## Mg10ZnPb (P-62m), +1.5% biaxial strain in the (0001) plane, other dimensions held
DFT-PBEsol results
mean distance to the nearest neighbour: 3.083 Å
shortest distance from Zn to its first shell of neighbours: 3.031 Å
longest distance from Zn to its first shell of neighbours: 3.220 Å

## tetragonal Mg2SnSiN4 (I-4), (100) biaxial strain, ε∥ = +3%, ε⊥ = 0
DFT-PBEsol results
mean distance to the nearest neighbour: 1.916 Å
shortest distance from Sn to its first shell of neighbours: 2.093 Å
longest distance from Sn to its first shell of neighbours: 2.098 Å

## monoclinic ZrSnGe4Si2O16 (Cm), under uniaxial strain of -2.4% in the [001] direction, other dimensions fixed
DFT-r2SCAN results
mean distance to the nearest neighbour: 1.842 Å
shortest distance from Zr to its first shell of neighbours: 1.999 Å
longest distance from Zr to its first shell of neighbours: 2.097 Å

## monoclinic Ga2AlPAs2 (C2), (001) biaxial strain, ε∥ = +2.25%, ε⊥ = 0
DFT-PBEsol results
mean distance to the nearest neighbour: 2.432 Å
shortest distance from As to its first shell of neighbours: 2.478 Å
longest distance from As to its first shell of neighbours: 2.490 Å